Crystal  Symmetry  System  Theory  Remark  Result
otherwise H-covered 3C-SiC(001)-2×1  -  reaction CH3* + H* → CH4(g) (recombinative desorption) at the two atoms of one dimer (Si-CH3 and Si-H), 1.52 nm² cell  RPBE//r²SCAN+rVV10  not checked against measurements; other bonds change too  E_rxn to fully separated products 2.02 eV; surface reaction energy excluding product desorption 2.15 eV; energy required to desorb the gaseous product -0.13 eV
cubic Sc2O3  Ia-3  N on O's site next to N on O's site, charge +3, C1 symmetry, atom: the other of the defect's two N, with 1 N and 3 Sc as neighbours  r2SCAN  -  ω_E (stiffest axis, all other atoms clamped) 1353 cm^-1; middle principal Einstein frequency of the atom with the rest of the lattice held fixed 417 cm^-1; single-atom vibrational frequency in the softest direction with all other atoms frozen 211 cm^-1
HfO2 (orthorhombic, Pbcn, non-polar) with 3.12% of the O sites left vacant without charge compensation  -  lattice-matched to the (111) plane of the polar phase at +2% biaxial strain, in its own lowest-energy orientation, Hf32O62 supercell  r²SCAN+rVV10  -  effective coordination of Hf atoms 5.7; mean bond length at Hf sites 2.087 Å; effective coordination of O atoms 2.9; mean bond length at O sites 2.088 Å
c(4×4)α reconstruction of clean GaAs(001)  -  reaction AsH2C(CH3)3(g) → AsHC(CH3)3* + H* (dissociative adsorption; AsHC(CH3)3 goes to the Ga atom and H to the As atom) at the two atoms of one dimer (bare Ga and bare As), the block's central dimer, A_cell = 1.28 nm²  RPBE//r²SCAN+rVV10  not checked against measurements  precursor-state adsorption energy before reaction (negative = bound) -0.16 eV; energy change on going from the separated reactants to the product 0.09 eV
amorphous In2O3  -  O atom (neighbours In at 2.13 Å (which has 5 O), In at 2.15 Å (6 O), In at 2.25 Å (5 O), In at 2.35 Å (6 O); 2.44 Å from the defect) at an O vacancy holding one H (charge +1; as H on metal; the missing O was bonded to 4 In; nearest metals In at 2.3 Å, In at 2.4 Å, In at 2.5 Å, In at 2.6 Å and In at 3.5 Å)  r²SCAN ΔSCF  not checked against measurements; a learned potential made the glass; without the cell's charged background, about 0.2 eV higher per unit of positive charge  core-electron binding energy shift ΔCEBE of O 1s from the O mean in the defect-free film -0.16 eV
Re/o-ZrO2/Re stack in short circuit ((111)-oriented Pca2_1 film, (0001)-oriented metal)  -  hcp rhenium constrained to the film's in-plane cell, film 6 cationic layers thick, one domain, sharp interfaces, polarization defined against the cubic fluorite parent  RPBE on r²SCAN+rVV10 geometries  not checked against measurements  normal component of the electric field within the film (negative if directed against the polarisation) -1.3 MV/cm
a-SiO2 (4.1 OH/nm²)  -  reaction O-H* + O-Ge(OH)3* → (O)2Ge(OH)2* + H2O (condensation; following O-H* + GeCl4 → O-GeCl3* + HCl and then O-GeCl3* + H2O → O-GeCl2(OH)* + HCl and then O-GeCl2(OH)* + H2O → O-GeCl(OH)2* + HCl and then O-GeCl(OH)2* + H2O → O-Ge(OH)3* + HCl; the grafted Ge is bonded to one O of the surface), 1.45 nm² supercell  HSE06-D3(BJ)//r²SCAN+rVV10 with a ωB97M-V cluster correction  not checked against measurements; one patch of a glass that a learned potential made  energy of the separated products relative to the initial state 0.26 eV
HZO (HfZrO4)  Pc  (Va_Zr + W_Hf) complex, polar orthorhombic phase, Hf and Zr in alternate (001) planes, charge -3, spin 1/2, about C1 symmetry, nucleus: O with 1 W at 2.09 Å, 2 Zr at 2.14 to 2.38 Å and 1 Hf at 2.23 Å, 2.09 Å from the atom with the most spin  r²SCAN on HSE06 geometries  in a test radical the isotropic part was over 25% off the all-electron value  isotropic ¹⁷O hyperfine constant A_iso -4.57 MHz; A_dip(¹⁷O) (A∥ = A_iso + 2A_dip) -4.84 MHz
outward diffusion of C at the Ni-terminated δ-Ni2Si(100) surface  -  axes b < a < c, 1.9 C atoms/nm², from its most stable site 2.15 to 4.3 Å deep to that up to 2.15 Å deep  RPBE on rescaled rev-vdW-DF2 geometries  not checked against measurements; the saddle leads to a state with a displaced host atom  overall energy barrier without zero-point correction 0.58 eV
tetragonal strontium titanate  -  Au_Ti, charge 0, spin 1/2, about C1 symmetry, nucleus: O with 1 Au at 1.98 Å, 1 Ti at 2.00 Å and 3 Sr at 2.59 to 2.84 Å, 1.98 Å from the atom with the most spin, mean of 2 alike  r²SCAN on HSE06 geometries  this charge is never the stable one; some of the distortion may be the host's own; in a test radical the isotropic part was over 25% off the all-electron value  isotropic ¹⁷O hyperfine constant A_iso -13.7 MHz; A_dip(¹⁷O) (A∥ = A_iso + 2A_dip) -4.68 MHz
m-hafnium oxide  -  (Li_i + Ti_Hf) complex, overall spin moment 1 μB when the defect charge is 0, 2 μB when it is -1  DD-r²SCAN  such barriers missed their lab check, and real ones can be far lower  Marcus barrier for electron capture in charge state 0 0.03 eV
OH-Si(111) (every atop Si site bearing one OH)  -  etch step (*Si)3Si(OH) + HF(g) + H2O(g) → (*Si)2SiF(OH) + *SiH + H2O(g) (HF breaking the Si-Si back bond, with H2O as the proton's relay), 1.15 nm² surface cell  RPBE//r²SCAN+rVV10  not checked against measurements  ΔE_ads of the co-adsorbed reactant pair (negative if favorable) -0.82 eV; relative energy of the separated products (separated reactants = 0) -0.11 eV; adsorbed product complex energy with respect to the isolated reactants -0.30 eV; E_des of the gaseous product 0.19 eV
amorphous Ga-Zn oxide (Ga:Zn = 1:2)  -  O atom (neighbours Ga at 1.82 Å (which has 4 O), Zn at 1.91 Å (5 O), Zn at 1.91 Å (4 O); 3.08 Å from the defect) at an O vacancy holding two H (charge 0; as two H on metals; the missing O was bonded to 1 Ga and 3 Zn; nearest metals Zn at 2.0 Å, Ga at 2.2 Å, Zn at 2.3 Å, Zn at 2.3 Å and Ga at 3.3 Å)  r2SCAN  such values missed their lab check; a learned potential made the glass  electric quadrupole coupling constant C_Q of the O-17 nucleus 4.30 MHz; η (EFG) 0.73
indium zinc oxide (amorphous, 2 In per 1 Zn)  -  Zn atom (neighbours O at 1.83, 1.84 and 1.93 Å; nearest metal Zn at 3.13 Å; 2.41 Å from the defect) at an O vacancy (charge +2; the missing O was bonded to 1 In and 3 Zn; nearest metals Zn at 1.9 Å, Zn at 2.3 Å, Zn at 2.4 Å, In at 2.5 Å and In at 3.3 Å)  r²SCAN ΔSCF  not checked against measurements; a learned potential made the glass; without the cell's charged background, about 0.2 eV higher per unit of positive charge  core-electron binding energy shift ΔCEBE of Zn 2p from the Zn mean in the defect-free film 0.51 eV
amorphous In-Zn oxide (In:Zn = 1:2)  -  Zn atom (bonded to 5 O; to 4 O without the defect; 3.19 Å from the defect) at an O vacancy (charge +2; the missing O was bonded to 2 In and 2 Zn; nearest metals Zn at 1.7 Å, In at 2.2 Å, In at 2.3 Å, Zn at 2.9 Å and Zn at 3.2 Å)  r2SCAN  not checked against measurements; a learned potential made the glass; without the cell's charged background, about 0.2 eV higher per unit of positive charge; with the core hole its sign may differ  initial-state chemical shift of the Zn 1s binding energy from its mean in the defect-free film -0.23 eV; initial-state Zn 1s core-level binding energy shift relative to the same atom in the defect-free structure -0.26 eV
orthorhombic titanium disilicide (TiSi2)  Fddd  freestanding NW (wire axis ∥ [100], D = 1.57 nm), a < b < c setting, 66 atoms per wire unit cell, composition Ti22Si44  RPBE on rescaled r²SCAN geometries  partly reconstructed from the ideal cut  Fermi-level DOS per atom 0.484 states/(eV atom)
cubic MgZn3Se4  P-43m  Y_Zn, ordered alloy  DD-RSH-CAM + a hydrogenic model with r²SCAN's band mass  this method missed its lab check  (+/0) defect level above the top of the valence band 3.34 eV; (+/0) defect level below the bottom of the conduction band 0.03 eV
zinc-blende ZnS  F-43m  Co on Zn's site, net spin 3 μB at charge 0 and 2 μB at charge -1  r2SCAN  such values missed their lab check  PL band width W(0 K) for hole capture by the -1 state 0.20 eV
indium gallium oxide (amorphous, 1 In per 2 Ga)  -  Ga atom (bonded to 5 O; 2.41 Å from the defect) at an O vacancy holding two H (charge 0; as two H on metals; the missing O was bonded to 2 Ga; nearest metals Ga at 1.7 Å, Ga at 1.9 Å, Ga at 2.6 Å, In at 3.4 Å and In at 3.5 Å)  LAK on r²SCAN geometries  such values missed their lab check; a learned potential made the glass; includes a lasting rearrangement of the glass  ⁷¹Ga quadrupole coupling constant (C_Q) 17.9 MHz
amorphous In-Ga-Zn oxide (In:Ga:Zn = 1:3:2)  -  O atom (bonded to 2 Ga and 1 Zn; 2.71 Å from the defect) at interstitial H (charge -1; as H on metal; nearest metals Ga at 1.8 Å, In at 1.9 Å, Ga at 3.1 Å, Ga at 3.3 Å and Ga at 3.3 Å)  LAK on r²SCAN geometries  such values missed their lab check; a learned potential made the glass; usually not the lowest form at this charge; includes a lasting rearrangement of the glass; the sign means little, as η is near 1  electric quadrupole coupling constant C_Q of the O-17 nucleus -3.71 MHz
amorphous In-Zn oxide (In:Zn = 1:5)  -  O atom (of a hydroxyl; neighbours Zn at 1.99 Å (which has 5 O), Zn at 2.03 Å (4 O), Zn at 2.15 Å (5 O); H at 0.967 Å; 0.97 Å from the defect) at interstitial H (charge +1; as a hydroxyl; nearest metals Zn at 2.2 Å, Zn at 2.3 Å, Zn at 2.5 Å, Zn at 2.8 Å and Zn at 2.9 Å)  HSE06 ΔSCF on r²SCAN geometries  a learned potential made the glass; without the cell's charged background, about 0.2 eV higher per unit of positive charge  core-electron binding energy shift ΔCEBE of O 1s from the O mean in the defect-free film 1.71 eV
O vacancy near the nitrided SiO2/4H-SiC interface (polar faces)  -  2.1 Å into the amorphous SiO2 from interface 1, the Si face, (0001), of 4H-SiC against nitrided SiO2, total charge 0, reaction: Si-Si + H2O → Si-OH + H-Si  HSE06 + transition-state theory with a kT/h prefactor  one path at one site in one model; not checked against measurements  log10 k_f (k_f in s⁻¹, ZPE-corrected) at 125 °C 4.5; log10 k_f (k_f in s⁻¹, ZPE-corrected) at 400 °C 8.1; log10 of the ZPE-corrected reverse rate constant in s⁻¹ at 125 °C -19.6; log10 of the ZPE-corrected reverse rate constant in s⁻¹ at 400 °C -6.1
oxygen vacancy with added fluorine near the interface between Si4O5N2 and (001) silicon  -  in the amorphous Si4O5N2, 0.6 Å away from interface 1  r2SCAN  one site in one model; shallow levels aren't counted  stable defect charge at E_F − E_V = 0, with E_V that of Si 1 e; thermodynamically stable charge state for E_F at the Si CBM -1 e
F at the grain boundary of a Σ3 (112)[1-10] symmetric tilt bicrystal of fcc Al  -  substitutional at Al site, 2.56 solute atoms/nm²  PBEsol + Landauer transport  the same calculation in r2SCAN missed its lab check on pure metals' clean boundaries; may not be converged  solute-induced increase in specific grain boundary resistance 0.159 fΩ m²; specific resistance 0.455 fΩ m²; mean electron reflection probability 40.5 %; specific Landauer conductance (per unit area) 0.8894 ×10¹⁵ S/m²